Computed values

We ran r2SCAN+rVV10 on the band of the Ge-H stretch of GeH3 bonded to Ge (one mode per cell) at the reacting site before the step GeH3* → GeH* + H2(g) (at two bonded surface atoms (Ge-GeH3 and Ge-H)) on otherwise H-covered Si(110) (1.3 nm² cell) and found that its mean length of the stretching bonds is 1.524 Å and its Cartesian force constant between the bond's two atoms (along the bond) is 16.1 eV/Å².